First-principles data

* the first intermediate in the aqueous cleavage of the Si-N bond of Si(CH3)(NH2)2-NHSiH3 (a cluster model of SiCN) by H3PO4 with H3O⁺, 3 further explicit waters, etchant at 1 mol/L, its parts already together, associative path; at this point: adduct: B3LYP-D4/C-PCM r(Si–N_leaving) 1.721 Å, Si–O bond distance (new bond) 1.703 Å, ∠(new bond, bond to LG) 120 deg
* bare Rh(111), ordered monolayer of the phosphonic acid C12H24F3O3P (R-PO(OH)2 → RPO3H* + ½ H2, R = 12,12,12-trifluorododecyl), 3.22 molecules per nm², 1 per cell: optB88-vdW on rev-vdW-DF2 geometries (remark: this kind of calculation missed its lab check; such changes were mostly too negative; noisy by about 0.05 eV) ΔΦ -0.80 eV
* SiH₃(NiPr₂) on amorphous HfO₂ with fluorine at 6.7 per nm², coverage 0.84 per nm², intact: RPBE-D3//r2SCAN+rVV10 (remark: not checked against measurements; one small patch, and a learned potential made the glass; the surface is metastable, as it has a lower form) energy of adsorption, negative when adsorption is favorable -0.97 eV
* gallium vacancy in the vicinity of the interface between a pseudomorphic Al₀.₅Ga₀.₅N layer and GaN(0001), 4.2 Å into the GaN from interface 2, the N face, (000-1), of GaN against Al0.5Ga0.5N, at a site bonded to 4 N: HSE06 hybrid DFT (remark: one site in one model; a metastable level; a broken-symmetry spin state; this method missed its lab check) vertical charge transition level above the GaN VBM (charge +1 → 0) 1.08 eV, E_rel (q: +1 → 0, after the vertical transition) 0.38 eV, vertical charge transition level above the GaN VBM (charge 0 → +1) 0.22 eV, E_rel (q: 0 → +1, after the vertical transition) 0.48 eV, ΔQ between the relaxed geometries of charge states +1 and 0 1.9 amu^½ Å